Simulation summary

* Co₃Pt₅ [#123], Pd at the Pt position (site 3 of 3), 20% Pd-doped: DFT (PBEsol) electronic DOS in a window of about ±0.4 eV centered on the Fermi energy 1.080 states/eV per atom, degree of spin polarisation around EF -48.67 %, total magnetization of the cell 7.61 Bohr magnetons, maximum local spin moment 2.015 Bohr magnetons